When ScTi3N4 (Cmmm) is calculated with HSE06 hybrid DFT, the average DOS within approximately ±0.2 eV of the Fermi level is 0.280 states/eV per atom. We ran DFT (PBEsol) on tetragonal YTiN (P4/nmm) and found that its average DOS within approximately ±0.2 eV of the Fermi level is 0.854 states/eV per atom, its Voigt–Reuss–Hill shear modulus is 87.13 GPa, its E_VRH is 216.4 GPa, its stiffness matrix element C11 is 227.5 GPa, its stiffness matrix element C12 is 103.3 GPa and its stiffness matrix element C13 is 85.00 GPa. When orthorhombic TaV2 (Cmcm) is calculated with r2SCAN meta-GGA, the average DOS within approximately ±0.2 eV of the Fermi level is 1.536 states/eV per atom. When rhombohedral Sn2Si2Ge (R3m) is calculated with OFR2, the average DOS within approximately ±0.2 eV of the Fermi level is 0.029 states/eV per atom. When VMoSi3Ge (Cm) (+4.5% biaxial strain in the (100) plane) is calculated with HSE06 hybrid DFT, the average DOS within approximately ±0.2 eV of the Fermi level is 0.306 states/eV per atom, the energy relative to the unstrained structure is 66.96 meV atom⁻¹ and the mean in-plane stress σ∥ (positive = tensile) is 16.44 GPa. When rhombohedral Hf2Ta3Pt (R-3m) is calculated with r2SCAN meta-GGA, the average DOS within approximately ±0.2 eV of the Fermi level is 0.662 states/eV per atom. When cubic TaCo (Pm-3m) is calculated with HSEsol (remark: not the ground state), the average DOS within approximately ±0.2 eV of the Fermi level is 0.199 states/eV per atom, the spin polarization ratio near the Fermi energy is 29.11 % and the largest on-site spin moment is 1.860 Bohr magnetons. When orthorhombic Ag3NiCu2Sn2 (Amm2) is calculated with HSE06 hybrid DFT (remark: doubtful: differences from other cells or methods may come from unequal k-meshes, smearings or other settings), the average DOS within approximately ±0.2 eV of the Fermi level is 0.305 states/eV per atom.